- TiCu3 in Pmmn: AM05 computed band gap 0.0 eV
- Ta₄MoWFe₂ in P4/mmm, periodic 1/1 multilayer: PBEsol computed band gap 0.0 eV
- CaMg₂S₃ in P-3m1: LDA computed band gap 2.6 eV
- Pd₂AgZn in P4/mmm: SCAN computed band gap 0.0 eV